Simulation summary

[r2SCAN on HSE06 geometries] wurtzite gallium mononitride, pair made of a substitutional cadmium impurity at the gallium site and a substitutional fluorine impurity at the nitrogen site, charge 0, spin 1/2, about C1 symmetry, nucleus: Ga with 3 N at 1.94 to 1.96 Å, with the most spin (remark: this charge is never the stable one): e²qQ/h for ⁶⁹Ga = 35.3 MHz, local spin population from Voronoi analysis = 0.305 electrons